DFT results

crystal & space group & system & method & remark & work function [eV] \\
\hline
B27 TiSi & - & (010) slab, 7.2 Å slab & WC & - & 3.75 \\
IrCu & R-3m & (11-20) slab, 5.3 Å slab & r²SCAN & - & 5.00 \\
MoS2 & - & P substituting for S in a sheet, 12.5% P & GGA-PBE & - & 5.98 \\
Ta2NbC3 & P-3m1 & (10-10) slab, 10.9 Å slab & GGA-PBEsol & - & 4.25 \\
NaO2 & - & (010) film, about 8 Å thick, with N for the outermost O & revPBE+D3(BJ) & doubtful: the cell isn't fully relaxed & 4.21 \\
Si2CGe & P3m1 & (11-20) slab, 8.7 Å slab & PW91 & - & 4.38 \\
LuS & P63/mmc & (10-10) slab, 12.5 Å slab & r²SCAN & - & 3.83 \\
Fe5Ni & Cmmm & (100) slab, 4.0 Å slab & GGA-PBE & - & 4.66 \\